Crystal  Symmetry  Case  Theory  Remark  Result  expt.
Mo4NbN4  I4/m, #87  -  r²SCAN+SOC  -  volume 10.8 Å³/atom  -
NpNi2Si2  I4/mmm  -  PBEsol  -  largest spin moment on one atom 3.354 μB  -
Co5CuAl4  P4/mmm, #123  at a pressure of 2.5 GPa  r²SCAN  -  lattice constant a 2.830 Å; lattice constant c 13.91 Å; density 6.946 g/cm³; mean distance to the nearest neighbour 2.432 Å; shortest distance from Al to its first shell of neighbours 2.426 Å; longest distance from Al to its first shell of neighbours 2.830 Å  -
NbSe2Cl2  -  two-dimensional (2D) nanosheet, +2% in-plane uniaxial strain perpendicular to the shortest lattice vector  r²SCAN  -  electron affinity 4.16 eV  -
TiIn2AlO6  R3, #146  -1% biaxial strain parallel to (0001)  PBEsol  -  volume 10.8 Å³/atom  -
ordered Cs2Cd0.5Zn0.5Ge  C2/m, #12  -1.5% biaxial strain parallel to (001)  r²SCAN  -  mean electron effective mass 0.52 m_e  -
ordered Cd0.5Zn0.5Te  R3m, #160  -  optB88-vdW  -  theoretical band gap 0.57 eV  -
NpAsSe  P4/nmm  -  r²SCAN  -  density of states within about 0.2 eV of the Fermi level 0.596 states/eV per atom; spin polarisation near the Fermi level 73.08 %; largest spin moment on one atom 3.581 μB  -
MoCo  Pm-3m, #221  lattice parameters set to TiCo values  TPSS  -  theoretical band gap 0.00 eV  -
CaAlSbS  R3m  -  TASK  doubtful  hole mass (harmonic mean over directions) 0.306 m_e  -
TiCo  Pm-3m, #221  -3.6% strain applied along the [111] axis  HSE12s  doubtful  theoretical band gap 0.00 eV  unstrained TiCo (Pm-3m): band gap = 0 eV (a metal, no gap)
Ge3Cl2Br4  P-3m1, #164  -  r²SCAN+rVV10  -  theoretical smallest direct gap 2.560 eV  -
Cr6IrRh  Pm-3, #200  +2% biaxial strain parallel to (001)  SCAN  -  theoretical band gap 0.00 eV  -
Ba2AuIn7  P-4m2, #115  -  PET-OMAD-S (machine-learned potential)  without LO-TO splitting  highest zone-center phonon frequency 163 cm-1  -
full-Heusler MnRh2Si  -  -  SevenNet-0 (machine-learned potential)  -  volume 13.5 Å³/atom  -
LuCoNiAs2  P4/nmm, #129  lattice parameters set to LaCoNiAs2 values  PBEsol+DMFT  -  theoretical band gap 0.00 eV  -